vapor-phase elimination of atomic Cl from TiHCl to give TiH
functional: r²SCAN-D4//ωB97X-D3(BJ)
remark: not checked against measurements
bond dissociation energy D_0: 4.85 eV